| crystal | space group | system | method | remark | result |
|---|---|---|---|---|---|
| W2MoGeSi5 | Cm | (010) facet, t_film = 4.6 Å | DFT (PBE) | - | density of states N(E) averaged over approximately E_F ± 0.2 eV 0.515 states/eV per atom |
| Li2AuGa | F-43m | (110) facet, t_film = 4.4 Å | DFT (PBEsol) | - | density of states N(E) averaged over approximately E_F ± 0.2 eV 0.286 states/eV per atom |
| SnGeO4 | - | film, in (100) orientation,, approximately 10 Å in thickness, {110}-oriented in the parent tetragonal frame, tellurium in place of the outermost oxygen | PBE+D3(BJ) | doubtful | density of states N(E) averaged over approximately E_F ± 0.2 eV 0.131 states/eV per atom |
| LaI2 (lanthanum diiodide) | I4/mmm | 2D sheet, 2 ML | revPBE | - | density of states N(E) averaged over approximately E_F ± 0.2 eV 0.317 states/eV per atom |
| bcc iron | Im-3m | (001) facet, t_film = 14.2 Å | RPBE | - | density of states N(E) averaged over approximately E_F ± 0.2 eV 1.010 states/eV per atom; spin polarization ratio near the Fermi energy -4.15 %; largest local spin magnetic moment μ_spin 3.132 μB |
| HfTaNbC3 | Imm2 | - | DFT (r2SCAN) | - | density of states N(E) averaged over approximately E_F ± 0.2 eV 0.280 states/eV per atom |
| Li5Bi | R32 | (10-10) facet, t_film = 7.6 Å | DFT (PBE) | - | density of states N(E) averaged over approximately E_F ± 0.2 eV 0.343 states/eV per atom |
| VMo2GeSi5 | Cm | (010) facet, t_film = 9.0 Å | DFT (r2SCAN) | - | density of states N(E) averaged over approximately E_F ± 0.2 eV 0.489 states/eV per atom; spin polarization ratio near the Fermi energy 1.07 %; largest local spin magnetic moment μ_spin 1.572 μB |
| Hf3CN2 | P6_322 | (10-10) facet, t_film = 14.2 Å | DFT (r2SCAN) | - | density of states N(E) averaged over approximately E_F ± 0.2 eV 0.372 states/eV per atom |
| TiNbO4 | Cmmm | (010) facet, t_film = 10.1 Å | DFT (PBEsol) | - | density of states N(E) averaged over approximately E_F ± 0.2 eV 0.564 states/eV per atom |
| CaCO | I4mm | - | PBE+D3 | - | density of states N(E) averaged over approximately E_F ± 0.2 eV 0.465 states/eV per atom; mean Fermi speed 4.567 10⁵ m/s |
| HfNb3S8 | P-3m1 | sheet, 2 layers | PBE+D3(BJ) | - | density of states N(E) averaged over approximately E_F ± 0.2 eV 0.449 states/eV per atom |
| TiNbCu2 | P4mm | (110) facet, t_film = 8.8 Å | WC | - | density of states N(E) averaged over approximately E_F ± 0.2 eV 0.940 states/eV per atom |
| HfTiC2 | P4/mmm | (110) facet, t_film = 4.5 Å | DFT (PBEsol) | - | density of states N(E) averaged over approximately E_F ± 0.2 eV 0.131 states/eV per atom |
| CuO (cupric oxide) | P4_2/mmc | - | optB86b-vdW | - | density of states N(E) averaged over approximately E_F ± 0.2 eV 0.560 states/eV per atom; mean Fermi speed 2.945 10⁵ m/s |
| AgPdAl2 | Fm-3m | (110) facet, t_film = 4.4 Å | DFT (r2SCAN) | doubtful | density of states N(E) averaged over approximately E_F ± 0.2 eV 0.267 states/eV per atom |
| L10 NiPt | - | (110) facet, t_film = 5.8 Å | LDA (VWN) | - | density of states N(E) averaged over approximately E_F ± 0.2 eV 1.884 states/eV per atom; spin polarization ratio near the Fermi energy -40.19 %; largest local spin magnetic moment μ_spin 0.825 μB |
| Li5TlIn | R3m | (11-20) facet, t_film = 9.1 Å | DFT (LDA) | doubtful | density of states N(E) averaged over approximately E_F ± 0.2 eV 0.347 states/eV per atom |
| In2PSb | P3m1 | - | DFT (PBE) | - | density of states N(E) averaged over approximately E_F ± 0.2 eV 0.051 states/eV per atom |
| CoNiSi2 | Pmn21 | (010) surface, 10.3 Å film | DFT (r2SCAN) | - | density of states N(E) averaged over approximately E_F ± 0.2 eV 0.655 states/eV per atom |
| α-molybdenum disilicide | I4/mmm | (001) facet, t_film = 7.8 Å | DFT (PBE) | - | density of states N(E) averaged over approximately E_F ± 0.2 eV 0.502 states/eV per atom |
| CrTi3ZrN5 | I4mm | (110) facet, t_film = 6.4 Å | DFT (r2SCAN) | - | density of states N(E) averaged over approximately E_F ± 0.2 eV 0.327 states/eV per atom; spin polarization ratio near the Fermi energy -8.44 %; largest local spin magnetic moment μ_spin 2.551 μB |
| TiOBr | Pmmn | - | r2SCAN+D3(BJ) | - | density of states N(E) averaged over approximately E_F ± 0.2 eV 0.544 states/eV per atom |
| NaLiTi2O4 | C2/m | (010) facet, t_film = 4.4 Å | DFT (PBEsol) | - | density of states N(E) averaged over approximately E_F ± 0.2 eV 0.153 states/eV per atom |
| PdNi | R-3m | - | DFT (PBE) | - | density of states N(E) averaged over approximately E_F ± 0.2 eV 1.625 states/eV per atom; mean Fermi speed 2.797 10⁵ m/s; spin polarization ratio near the Fermi energy -77.76 %; largest local spin magnetic moment μ_spin 0.803 μB |
| HfZrAl6 | I4mm | (100) surface, 4.0 Å film | DFT (PBEsol) | - | density of states N(E) averaged over approximately E_F ± 0.2 eV 0.650 states/eV per atom |
| B20-type rhodium germanide | - | - | DFT (PBEsol) | doubtful | density of states N(E) averaged over approximately E_F ± 0.2 eV 0.212 states/eV per atom |
| 4Hb-tantalum diselenide | P6_3/mmc | 2D sheet, 3 ML | DFT (PBE) | - | density of states N(E) averaged over approximately E_F ± 0.2 eV 0.574 states/eV per atom |
| VC (vanadium carbide) | P-6m2 | (11-20) facet, t_film = 9.8 Å | DFT (r2SCAN) | - | density of states N(E) averaged over approximately E_F ± 0.2 eV 0.555 states/eV per atom; spin polarization ratio near the Fermi energy -11.36 %; largest local spin magnetic moment μ_spin 0.851 μB |
| MnWSi2 | Amm2 | (010) facet, t_film = 9.0 Å | DFT (PBE) | doubtful | density of states N(E) averaged over approximately E_F ± 0.2 eV 1.013 states/eV per atom |
| PtNiSi2 | Pmn2_1 | - | DFT (PBE) | - | density of states N(E) averaged over approximately E_F ± 0.2 eV 0.276 states/eV per atom |
| BiVN2F2 | Cmmm | (010) facet, t_film = 11.3 Å | DFT (LDA) | - | density of states N(E) averaged over approximately E_F ± 0.2 eV 0.603 states/eV per atom; spin polarization ratio near the Fermi energy 56.25 %; largest local spin magnetic moment μ_spin 0.952 μB |